Computed values

Compound & Space group & Method & Bulk modulus B$_{0}$ [GPa] & measured \\
\hline
Cs3Fe3Os4O16 & P-43m & r²SCAN+U & 36 & - \\
orthorhombic Cs$_{2}$SrHgBi$_{2}$ & Pmc2$_{1}$ & r2SCAN & 12 & - \\
monoclinic Al$_{7}$O$_{2}$F$_{17}$ & C2 & r2SCAN & 112 & - \\
trigonal MgCo$_{2}$Be$_{8}$Si & P3m1 & r2SCAN & 150 & - \\
rhombohedral MgCoMnAlO$_{6}$ & R-3 & r2SCAN & 228 & - \\
hexagonal U$_{2}$Os$_{3}$Si & P6$_{3}$/mmc & r2SCAN & 228 & - \\
tetragonal Hg$_{2}$SnS$_{4}$ & P-42m & r²SCAN+rVV10 & 37 & - \\
hexagonal Mn$_{3}$Pt & P6$_{3}$/mmc & r2SCAN & 120 & Mn3Pt (Pm-3m): bulk modulus = 111 GPa \\